When Fd-3m Pd13Te3(100) deposited on Fm-3m ScAs(100) is calculated with r2SCAN+rVV10, the work of separation (WoS) is 2.18 J m⁻², the minimum atom–atom distance between film and substrate is 2.49 angstrom and the Φ(Pd13Te3) − Φ(ScAs) is 0.50 eV.
When Pt3Sn(111)/1L-GaTe is calculated with r2SCAN+rVV10, the energy per unit area to separate the interface into unrelaxed slabs is 0.914 J m⁻², the vertical separation d_z at the interface is 2.717 angstrom, the work function Φ of the contact is 5.178 eV and the ΔE_vac on adding the sheet is -0.906 eV.
When I4/mmm Dy2O2Te(101) deposited on P-3m1 MgI2(0001) is calculated with r2SCAN+rVV10, the work of separation (WoS) is 0.32 J m⁻², the minimum atom–atom distance between film and substrate is 3.28 angstrom and the interfacial dipole is 0.07 eV.
We ran r2SCAN with HSE06 band edges on Ti2Ga3 deposited on Ge(001) (remark: this method failed its lab check) and found that its E_c − E_F at the interface is 0.44 eV and its E_F − E_v at the interface is 0.21 eV.